tetragonal SnSi₆C (P4̄2m, #111), +2.4% biaxial strain in the (001) plane by MS2 => average volume per atom 19.0 A^3/atom
Ti2MoNbRu4 (P4/mmm) by MACE-MPA-0 (machine-learned potential) => average volume per atom 15.0 A^3/atom
monoclinic Cd₃LiCsO₄ (Cm, #8) by LDA => conduction-band effective mass 0.22 mₑ
cubic Ru₃V (Pm3̄m, #221) by TM => electronic DOS in a window of about ±0.2 eV centered on the Fermi energy 1.157 states/eV per atom, ⟨vF⟩ 4.300 10⁵ m/s